Simulation summary

Compound  Space group  Case  Functional  Remark  Density of states within about 0.2 eV of the Fermi level [states/eV per atom]
rhombohedral CaCu2Al  R3m  (11-20) face, 4.2 Å film  HSE12s  -  0.678
PtPd8  I4/mmm  (001) surface, 5.8 Å film  HSE06  doubtful  1.129
NiAl  P3m1  -  LDA  -  0.581
rhombohedral Mg4PdZn2  R-3m  (0001) face, 7.2 Å film  BEEF-vdW  doubtful  0.380